According to DFT (PBEsol), Sn2GeSi (P3m1) has a density of states within about 0.4 eV of the Fermi level of 0.154 states/eV per atom.

At the PBE+D3(BJ) level, Nb_W in WVSe4 (P-6m2) (sublattice concentration 1/4) shows a density of states within about 0.4 eV of the Fermi level of 0.416 states/eV per atom, a spin polarisation near the Fermi level of -17.07 %, a net spin moment of the cell of 3.408 μB and a largest spin moment on one atom of 0.864 μB.

At the optB88-vdW level, a sheet of TaSe2 (remark: doubtful) shows a density of states within about 0.4 eV of the Fermi level of 0.662 states/eV per atom.

According to DFT (r2SCAN), Al_Ge in SiGe (Iba2) (sublattice concentration 1/16) has a density of states within about 0.4 eV of the Fermi level of 0.114 states/eV per atom.